DFT results

Formula, Symmetry, Functional, Result, observed
Cu2AgAu7AlO2, R3m, r²SCAN+rVV10, mass per unit volume 14.68 g/cm³; E_hull (compound itself excluded from the hull) 42 meV atom⁻¹; cohesive energy (E_coh) 4.36 eV per atom; total DOS at the Fermi energy 0.20 per eV per atom, -
CuSbF6, R-3, r²SCAN, mass per unit volume 4.17 g/cm³; E_hull (compound itself excluded from the hull) 58 meV atom⁻¹; cohesive energy (E_coh) 3.64 eV per atom, -
scandium zirconium selenide (ScZr2Se4), Cmmm, r²SCAN, mass per unit volume 5.71 g/cm³; E_hull (compound itself excluded from the hull) 89 meV atom⁻¹; cohesive energy (E_coh) 5.27 eV per atom; total DOS at the Fermi energy 0.50 per eV per atom, -
Na3LuF6, Cm, r²SCAN+rVV10, mass per unit volume 4.73 g/cm³; cohesive energy (E_coh) 4.84 eV per atom, -
Ba2GaGe3F2, P-4m2, GGA-PBEsol, mass per unit volume 5.76 g/cm³; total DOS at the Fermi energy 0.10 per eV per atom, -
sodium silver antimonide (Na3Ag3Sb2), P-3m1, GGA-PBE, mass per unit volume 4.19 g/cm³; E_hull (compound itself excluded from the hull) 53 meV atom⁻¹; cohesive energy (E_coh) 2.25 eV per atom, -
Ga9As7S2Cl2, Imm2, vdW-DF3-opt2, mass per unit volume 4.47 g/cm³; E_hull (compound itself excluded from the hull) 17 meV atom⁻¹, -
intermetallic Zr13Rh7, P3m1, r²SCAN, mass per unit volume 7.85 g/cm³; E_hull (compound itself excluded from the hull) 42 meV atom⁻¹; cohesive energy (E_coh) 6.18 eV per atom; total DOS at the Fermi energy 1.00 per eV per atom, -
brannerite-type ZnV2O6, C2/m, r²SCAN, mass per unit volume 4.36 g/cm³; E_hull (compound itself excluded from the hull) 4 meV atom⁻¹; cohesive energy (E_coh) 5.43 eV per atom, "ZnV2O6 (C2): density 4.38 g/cm³ (single crystal, X-ray density)"
NaWO2N, Pmc2_1, r²SCAN+rVV10, mass per unit volume 7.24 g/cm³; cohesive energy (E_coh) 5.76 eV per atom, -
copper sulfide (CuS), P-3m1, r²SCAN+rVV10, mass per unit volume 4.79 g/cm³; cohesive energy (E_coh) 3.85 eV per atom; total DOS at the Fermi energy 0.269 per eV per atom, "CuS (P63/mmc): cohesive energy 670.2 kJ/mol (298.15 K, atomisation enthalpy at 298 K); CuS (covellite, P63/mmc): density 4.68 g/cm³ (specific gravity)"
bismuth niobium oxide (BiNbO4), P2_1, r²SCAN+D3, mass per unit volume 7.39 g/cm³; E_hull (compound itself excluded from the hull) 19 meV atom⁻¹, BiNbO4 (phase not stated): density 7.297 g/cm³ (from XRD lattice parameters)
Li3Zn2SbO6, C2/m, r²SCAN, mass per unit volume 5.32 g/cm³; E_hull (compound itself excluded from the hull) 13 meV atom⁻¹; cohesive energy (E_coh) 4.15 eV per atom, -
intermetallic ThRhGa, P-62m, r²SCAN, mass per unit volume 11.02 g/cm³; E_hull (compound itself excluded from the hull) -56 meV atom⁻¹; cohesive energy (E_coh) 5.69 eV per atom; total DOS at the Fermi energy 0.59 per eV per atom, -
calcium tin fluoride (CaSnF5), P-1, r²SCAN+rVV10, mass per unit volume 4.41 g/cm³; E_hull (compound itself excluded from the hull) 46 meV atom⁻¹; cohesive energy (E_coh) 4.76 eV per atom, -
ZnNH, P2_13, r²SCAN+D4, mass per unit volume 3.92 g/cm³, -